Formula  Symmetry  Case  Theory  Remark  Result
the aqueous cleavage of the Si-Si bond of Si(SiH3)(OH)2-SiH3 (a cluster model of silicon) by F⁻  -  1 further explicit water, etchant at 1 mol/L, associative path  PBE0-D3(BJ)/SMD//B3LYP-D4  this method missed its lab check; with so few waters the barrier may be far off  Δ‡G at 25 °C (greatest increase from the reactants or any preceding local minimum) 28.4 kJ/mol; log10 of the reaction rate per bond in 1/s from the Eyring equation at 25 °C with 1 M etchant 7.8
amorphous InGaZnO4 surface at a coverage of 6.9 OH per nm²  -  N atom (in C12H33HfN4; bonded to 2 C and Hf; one of 2 alike) of reacted Hf(NEtMe)4 (turned into C12H33HfN4 (with H from the slab, on Ga and O)), adsorption density 0.43 nm⁻²  r²SCAN ΔSCF on r²SCAN+rVV10 geometries  not checked against measurements; one small patch, and a learned potential made the glass; the surface is metastable, as it has a lower form; other products may be lower  N 1s binding energy shift vs. N bound to 2 C and Hf in gaseous TEMAH -0.70 eV; N 1s BE shift due to initial-state effects, relative to N coordinated by 2 C and Hf in gas-phase TEMAH 0.02 eV; final-state contribution to the N 1s core-level shift relative to N bonded to 2 C and Hf in gas-phase Hf(NEtMe)4 -0.72 eV
initially bare Si(100), with buckled dimers (p(2×2)), after adding 8.5 F per nm²  -  one impact of a neutral 25 eV Ar atom, incident along the normal, on a line that passes 0.78 Å from F 1.4 Å above the top and 0.24 Å from Si 0.1 Å below the top, slab at 0 K, depths below the host's highest atom, negative above it  r²SCAN molecular dynamics  one trajectory, not a mean  distance of the incident particle from the nearest target atom 68.4 fs into the simulation 2.36 Å; distance of the incident particle from the nearest target atom 109.2 fs into the simulation 3.44 Å; distance of the incident particle from the nearest target atom 151.1 fs into the simulation 3.06 Å; distance of the incident particle from the nearest target atom 235.1 fs into the simulation 3.00 Å; distance of the incident particle from the nearest target atom 277.1 fs into the simulation 3.52 Å
dried amorphous SiO2, with strained, exposed Si and 1.4 free OH per nm²  -  Mo atom (bonded to 12 C, and to Si of the surface) of intact adsorbed Mo(C6H6)2, coverage 0.69 per nm²  PBEsol ΔSCF on r²SCAN+rVV10 geometries  not checked against measurements; one small patch, and a learned potential made the glass; the surface is metastable, as it has a lower form; less sure for a transition metal in a compound  EB(Mo 3d5/2) − EB(Mo 3d5/2 of Mo bonded to 12 C in gas-phase Mo(C6H6)2) 1.75 eV
HfZrO4  Pc  Al on Zr's site next to N on O's site, polar orthorhombic phase, Hf and Zr in alternate (001) planes, charge -1, spin 1/2, on the O site with 1 Hf and 2 Zr at a mean 2.11 Å, about C1 symmetry, nucleus: O with 2 Hf at 2.05 to 2.12 Å and 1 Zr at 2.16 Å, 2.88 Å from the atom with the most spin  HSE06  -  net p-electron spin within the atom's projector augmented-wave sphere 0.015 electrons
Ga3AlP4  P-43m  substitutional Er impurity at the Al site (Er_Al), chemically ordered alloy  HSE06  -  single stable charge state of the dopant 0.00 e
rutile titanium dioxide  P42/mnm  substitutional Pd impurity at the Ti site (Pd_Ti), total magnetic moment 1 μB for q = -1 and 2 μB for q = -2  DD-r²SCAN + one-dimensional multiphonon theory with HSE06 coupling  depends on the cell's size; from an extrapolated curve; other routes probably dominate; such values missed their lab check badly, and real capture can be far faster  electron trapping cross-section at room temperature, direct multiphonon mechanism, trap charge -1 before capture 4e-18 cm²
4H-SiC  P63mc  Mg on Si's site next to Si on C's site, 4H polytype, charge +3, spin 1/2, on the quasi-cubic site of C and the quasi-cubic site of Si, about Cs symmetry, nucleus: Si with 3 C at 1.86 to 1.89 Å, 3.25 Å from the atom with the most spin  PBEsol on HSE06 geometries  the isotropic part lacks core polarization  A_iso(²⁹Si) 13.5 MHz; b(²⁹Si) (A∥ = a + 2b) 2.88 MHz